Calculated properties

formula, system, method, remark, desorption energy of the gaseous product [eV]
(101)-oriented α-cristobalite SiO₂ with 4.9 single surface silanol groups per square nanometer, "etch step (*O)3Si(SH) + HF(g) + H2O(g) → (*O)2SiF(SH) + *OH + H2O(g) (HF breaking the Si-O back bond, with H2O as the proton's relay), A_cell = 1.63 nm²", HSE06-D3(BJ)//r²SCAN+rVV10 with a CCSD(T) cluster correction, not checked against measurements; a better way to the gas may need less, 0.49
(2×1)-reconstructed Si(100) carrying one Cl on every dimer atom, "etch step (*Si)GeCl3 + *Si-Cl → *Si-*Si + GeCl4(g), where the two that stay were already bonded before the step (GeCl4 leaving, with a neighbour's Cl; once the site has reacted with 2 Cl2; Ge in place of the reacting Si atom), 1.18 nm² slab cell", HSE06-D3(BJ)//r²SCAN+rVV10 with a ωB97M-V cluster correction, r2SCAN+rVV10 missed its lab check on desorption; a better way to the gas may need less; includes the strain of a crowded layer, 0.40